First-principles data

Within r2SCAN, orthorhombic GaN₄Zr₆ in #63 is found to have a width of the energy range where the principal components of Re ε differ in sign of 0.00 eV and a mean imaginary dielectric constant ε₂ due to interband transitions at wavelengths of 800 to 2500 nm of 39.